First-principles data

Crystal  Case  Theory  Remark  Result
monoclinic (P21/c) HfO2 with Sc on 12.5% of the cation sites and W on 6.25% of the cation sites  stress-free, one quasi-random Hf26Sc4W2O64 cell  DFT (LDA)  not checked against measurements  calculated bandgap energy (counting any defect levels) 2.3 eV
AbC/AcB structure of antiparallel (AP) bilayer GeI₂  stacking listed bottom to top, anions in uppercase  rev-vdW-DF2 with spin-orbit coupling  not checked against measurements  calculated bandgap energy 1.9 eV